Simulation summary

formula; space group; case; theory; remark; result
BaMg2P2; P-3m1; chromium incorporated on the magnesium sublattice (CrMg); HSE06 hybrid DFT; -; "transition level above valence band (+2/+1) 0.21 eV; transition level below conduction band (+2/+1) 1.58 eV; transition level above valence band (+1/0) 0.54 eV; transition level below conduction band (+1/0) 1.24 eV; transition level above valence band (0/-1) 1.30 eV; transition level below conduction band (0/-1) 0.48 eV"
HfZrO4; Pc; pair made of gallium incorporated on the hafnium sublattice and yttrium incorporated on the zirconium sublattice (GaHf–YZr), ordered alloy; r2SCAN meta-GGA; "Ga_Hf–Y_Zr(-4) can rearrange into a lower defect; some electrons of Ga_Hf–Y_Zr(-4) may be the host's own; the host may rearrange around Ga_Hf–Y_Zr(-4)"; transition level above valence band (-2/-4) 4.67 eV
Nb2Ir2GaSb; I-42d; Se on Sb's site; r2SCAN with HSE06 band edges; further charges may be stable; "transition level above valence band (+1/0) 0.97 eV; transition level below conduction band (+1/0) 0.01 eV"
Cu2InAlSe4; I-42m; cobalt incorporated on the copper sublattice (CoCu); HSE06 hybrid DFT; -; "transition level above valence band (+1/0) 1.02 eV; transition level below conduction band (+1/0) 0.16 eV"
Li4Ca2MgSi2N6; C2/m; silicon vacancy (VSi); HSE06 hybrid DFT; -; "transition level above valence band (+2/+1) 1.88 eV; transition level below conduction band (+2/+1) 2.71 eV; transition level above valence band (-3/-4) 2.62 eV; transition level below conduction band (-3/-4) 1.97 eV"
beta-HfMo2O8; C2/c; Pm on Hf's site; HSE06 hybrid DFT; 4f levels left out; "transition level above valence band (+1/0) 0.65 eV; transition level below conduction band (+1/0) 3.72 eV; transition level above valence band (0/-1) 0.83 eV; transition level below conduction band (0/-1) 3.55 eV"
Sb2S3; C2/m; P on S's site, site 4i at 0.15 0 0.17; r2SCAN+rVV10 with HSE06 band edges; -; "transition level above valence band (+1/-1) 0.41 eV; transition level below conduction band (+1/-1) 1.35 eV"
Mg4ZrN4; P-1; zirconium vacancy (VZr); r2SCAN with HSE06 band edges; further charges may be stable; "transition level above valence band (+4/+2) 0.71 eV; transition level below conduction band (+4/+2) 1.70 eV; transition level above valence band (+2/+1) 1.34 eV; transition level below conduction band (+2/+1) 1.06 eV; transition level above valence band (+1/-3) 1.99 eV; transition level below conduction band (+1/-3) 0.42 eV"
wurtz-stannite Li2CdSiS4; -; silicon vacancy (VSi); r2SCAN with HSE06 band edges; further charges may be stable; "transition level above valence band (+2/+1) 1.39 eV; transition level below conduction band (+2/+1) 2.48 eV; transition level above valence band (+1/0) 1.57 eV; transition level below conduction band (+1/0) 2.30 eV; transition level above valence band (0/-2) 1.84 eV; transition level below conduction band (0/-2) 2.02 eV"
Ba3Bi2(PO4)4; C2/c; oxygen vacancy (VO), on the 8f position with (x, y, z) = (0.07, 0.32, 0.4); r2SCAN with HSE06 band edges; further charges may be stable; "transition level above valence band (+2/0) 3.08 eV; transition level below conduction band (+2/0) 2.45 eV"
LaY7O12; C2/c; magnesium incorporated on the lanthanum sublattice (MgLa); r2SCAN with HSE06 band edges; -; "transition level above valence band (0/-1) 1.09 eV; transition level below conduction band (0/-1) 4.48 eV"
cubic HfW2O8; -; fluorine incorporated on the oxygen sublattice (FO), Wyck. 4a, frac. coords. 0.48 0.48 0.48; HSE06 hybrid DFT; further charges may be stable; "transition level above valence band (+1/0) 4.01 eV; transition level below conduction band (+1/0) 1.43 eV; transition level above valence band (0/-1) 4.75 eV; transition level below conduction band (0/-1) 0.69 eV"
beta-Si3N4; P63/m; pair made of magnesium incorporated on the silicon sublattice and an oxygen interstitial defect (Mg_Si–O_i); HSE06 hybrid DFT; Mg_Si–O_i can rearrange into a lower defect; "transition level above valence band (-1/-2) 1.78 eV; transition level below conduction band (-1/-2) 3.99 eV"
CdZn4Se4S; Imm2; aluminum incorporated on the zinc sublattice (AlZn), 4d site at (0, 0.4, 0.02); DD-RSH-CAM; -; "transition level above valence band (+1/0) 2.88 eV; transition level below conduction band (+1/0) 0.02 eV"
Ag2CdSiSe2S2; C2; silicon vacancy (VSi); r2SCAN with HSE06 band edges; -; "transition level above valence band (+2/+1) 0.55 eV; transition level below conduction band (+2/+1) 1.17 eV; transition level above valence band (-1/-2) 1.21 eV; transition level below conduction band (-1/-2) 0.51 eV"
orthorhombic Zr3N4; -; scandium incorporated on the zirconium sublattice (ScZr), Wyckoff 4c, x = 0.23, y = 0.25, z = 0.85; r2SCAN with HSE06 band edges; -; "transition level above valence band (0/-1) 0.00 eV; transition level below conduction band (0/-1) 1.98 eV"